formula  space group  functional  volume [Å^3/atom]
ordered Sn₀.₅Ge₀.₅S  No. 26  r2SCAN+rVV10  22.7
LiPbP  No. 186  r²SCAN  23.4
Zr2N2Po  P63/mmc  r2SCAN+rVV10  17.3
KBi2O2F3  I4/mmm  r²SCAN  16.0